First-principles data

| Formula | Space group | Functional | Result |
|---|---|---|---|
| Nb₃Se₂ | I4/mmm | DFT-LDA | average DOS within approximately ±0.2 eV of the Fermi level 0.440 states/eV per atom |
| Ni₃Ba₂O₈ | C2/m | r²SCAN | volume 13.1 Å³/atom |